Computed values

Calculations on the Al(Zn) defect (next to 4 Ta and 8 Zn) in tetragonal Zn3Ta (P4/mmm, tetragonal) (site fraction 1/24) with PBEsol yield a D(E) averaged from about 0.4 eV below to about 0.4 eV above EF of 0.298 states/eV per atom. Calculations on the hexagonal CuMgSb (10-10) surface (P6_3mc, hexagonal) (11.2 Å thick) with MS0 yield a D(E) averaged from about 0.2 eV below to about 0.2 eV above EF of 0.186 states/eV per atom. With HSE06, we obtain for the trigonal Nb2CN (11-20) surface (P3m1, trigonal) (4.6 Å thick) a theoretical electronic band gap of 0.00 eV. Calculations on the Se(Br) defect in monoclinic CaRbBrI2 (P2_1/m, monoclinic) (site fraction 1/6) with r2SCAN yield a total spin magnetic moment of the cell of 1 Bohr magnetons. Calculations on the Mo(P) defect in chalcopyrite-type CuPN2 (with 6.25% molybdenum) with HSE06 (remark: doubtful: differences from other cells or methods may come from unequal k-meshes, smearings or other settings) yield a maximum local spin moment of 0.562 Bohr magnetons. With AM05, we obtain for a (100)-oriented slab of Ga3In (thickness ≈ 8 Å, indexed as {110} in the underlying tetragonal cell) a D(E) averaged from about 0.2 eV below to about 0.2 eV above EF of 0.391 states/eV per atom. With SevenNet-l3i5 (machine-learned potential), we obtain for the trigonal CuMgNaF6 (11-20) surface (P312, trigonal) (7.7 Å thick) a surface energy γ of 0.48 J m⁻². With TPSS, we obtain for a neutral Se vacancy (next to 1 Mo and 2 V) in Mo3VS6Se2 (Pm) (24-atom cell, from the pure elements) (remark: doubtful: it includes the strain energy of another functional's geometry) a defect formation energy of 2.06 eV. With AM05, we obtain for the neutral Va(Nb) defect (site 2 of 4) in monoclinic Nb2AsP (C2, monoclinic) (36-atom simulation cell, with respect to the elemental phases) (remark: doubtful: it includes the strain energy of another functional's geometry) a defect formation energy of 4.46 eV. With PBEsol, we obtain for TiNi8 (I4/mmm) a mean atomic volume of 10.8 Å3/atom. Calculations on the neutral Va(Ba) defect (9-fold site) in tetragonal Ti2Ba3O6 (I4/mmm, tetragonal) (44-site supercell) with GAM yield a D(E) averaged from about 0.4 eV below to about 0.4 eV above EF of 0.386 states/eV per atom. With r2SCAN+rVV10, we obtain for the tetragonal NiRhCaSi2 (100) surface (I-4m2, tetragonal) (7.9 Å thick) a surface energy γ of 1.79 J m⁻². Calculations on the neutral Va(As) defect (site 4 of 7) in monoclinic Al4In3As7 (Cm, monoclinic) (42-site supercell) with r2SCAN yield an average outward displacement of the defect's nearest neighbors of -0.153 angstrom and a maximum host-atom displacement Δr_max of 0.925 angstrom. Calculations on a (11-20)-oriented slab of Ga4N3P (~8 Å thick, indexed on the ordered crystal's axes, outermost P replaced by Sb) with HSE06 yield a theoretical electronic band gap of 1.23 eV. Calculations on the cubic AlWTaTi (110) surface (F-43m, cubic) (6.7 Å thick) with PBEsol yield a D(E) averaged from about 0.2 eV below to about 0.2 eV above EF of 0.705 states/eV per atom. Calculations on triclinic Pt4SnS10 (P-1, triclinic) with PBEsol yield a theoretical widest band gap in the vicinity of the Fermi level of 0.902 eV and a theoretical energy gap between occupied and unoccupied states of 0.902 eV. Calculations on the Pd(Ir) defect in D019 Ir3Mo (site fraction 1/18) with PET-OMat-S (machine-learned potential) yield a ΔE_sub of 0.71 eV. Calculations on the hexagonal Mn2AsSb (11-20) surface (P-6m2, hexagonal) (3.7 Å thick) with PBEsol yield a surface energy γ of 0.83 J m⁻². With AM05, we obtain for the neutral H(i) defect in trigonal Ti2Si (P31m, trigonal) (27-site supercell) a D(E) averaged from about 0.4 eV below to about 0.4 eV above EF of 0.657 states/eV per atom. Calculations on the Pd(Si) defect in hexagonal Co3Si (P6_3/mmc, hexagonal) (site fraction 1/6) with PBEsol yield a D(E) averaged from about 0.4 eV below to about 0.4 eV above EF of 1.287 states/eV per atom, a spin polarization P close to the Fermi level of -46.24 %, a total spin magnetic moment of the cell of 20.11 Bohr magnetons and a maximum local spin moment of 1.205 Bohr magnetons. Calculations on Zn substituting for Mg (4-fold site) in Mg3BN3 (P63/mmc) (4.17% Zn) with HSE06 yield an a-axis lattice constant of 3.531 angstrom, a lattice parameter c of 16.00 angstrom, an average bond length at the dopant site (4 nearest neighbors) of 2.093 angstrom and a volume change per atom of -0.246 %. Calculations on a sheet of AuTlBr4 (C2/m) (4 layers) with r2SCAN+rVV10 yield an E_vac − E_CBM of 5.97 eV. With HSE06, we obtain for the Co(Ir) defect (site 2 of 2) in orthorhombic IrTa (Pmma, orthorhombic) (site fraction 1/12) a D(E) averaged from about 0.4 eV below to about 0.4 eV above EF of 0.621 states/eV per atom. With MS1, we obtain for the Hf(La) defect in tetragonal Cu2La2O5 (P4_2/m, tetragonal) (site fraction 1/8) a D(E) averaged from about 0.4 eV below to about 0.4 eV above EF of 0.345 states/eV per atom. With PET-MAD-S 1.6 (machine-learned potential), we obtain for tetragonal Mo5V4Ta (P4/mmm, tetragonal) (remark: without LO-TO splitting) a highest optical phonon frequency at Γ of 266 cm^-1. Calculations on chalcopyrite MgGeAs2 with HSE06 yield a theoretical widest band gap in the vicinity of the Fermi level of 1.515 eV and a theoretical energy gap between occupied and unoccupied states of 1.515 eV. Calculations on monoclinic SnGe3Se8 (C2, monoclinic) with PBEsol yield a harmonic mean of the directional hole effective masses of 0.391 m0, a G_Hill of 9.82 GPa, an aggregate Young's modulus Y (VRH) of 24.60 GPa, a Poisson's ratio (Voigt–Reuss–Hill average) of 0.253, a polycrystalline longitudinal sound velocity of 2.485 km/s and a vt (polycrystal) of 1.428 km/s. Calculations on the In(Zn) defect in trigonal ZnPdY (P31m, trigonal) (site fraction 1/9) with r2SCAN yield an a-axis lattice constant of 7.323 angstrom, a lattice parameter c of 3.832 angstrom, an average bond length at the dopant site (4 nearest neighbors) of 2.803 angstrom and a volume change per atom of 1.289 %. With HSE06, we obtain for the (10-10) surface of Mg4Rh2PtAu (R-3m) (5.1 Å film) a WF of 3.89 eV. Calculations on monoclinic HgCdMgTe3 (Cm, monoclinic) with SCAN+rVV10 yield a me* of 0.08 m0. Calculations on the Ru(Hf) defect in hafnon (HfSiO4) (site fraction 1/8) with DD-r2SCANH (remark: doubtful) yield a theoretical widest band gap in the vicinity of the Fermi level of 4.282 eV. Experiment gives undoped HfSiO4 (amorphous) a band gap of 6.0 eV. With HSE06, we obtain for the neutral Va(In) defect (next to 3 P and 1 Sb) in trigonal In4P2AsSb (P3m1, trigonal) (32-site supercell) a theoretical energy gap between occupied and unoccupied states of 0.000 eV.